DFT results

crystal & case & theory & remark & Gibbs energy of the product complex relative to the separated reactants (25 °C) [kJ/mol] \\
\hline
Ge–Ge bond scission by OH⁻ in water for the germanium model cluster Ge(GeH$_3$)(OH)$_2$–GeH$_3$ & no added explicit waters, c(etchant) = 1 mol dm⁻³, via an associative pathway & ωB97M-V/C-PCM//B3LYP-D4 & this method missed its lab check; with so few waters the separated reactants lie too high, so the etchant seems too reactive & -39.7 \\